DFT results

PtPd4Cu3 (Pmma), neutral Pd-on-Pt antisite, 32-atom cell, from the pure elements by HSE06 (remark: doubtful: it includes the strain energy of another functional's geometry) -> E_form 0.06 eV
KCuS (#62), Cd(Cu) defect, 1 out of 8 by PBEsol -> substitution energy 1.25 eV